(10-1) YNb2O6 surface (space group #12) | r2SCAN+rVV10 | surface energy: 0.93 J/m²
LiCaNi2Ge2 (space group P-3m1) | r2SCAN | bulk modulus: 80 GPa
Y8ZrN6 (space group R-3), (2-1-16) surface | r2SCAN | surface energy: 1.10 J/m²
Co5Al4Ge (space group R-3m) | Meep, on r2SCAN | contrast of the mask's dense lines: 97.8 % | mask's difference in best focus between two pitches: 5.8 nm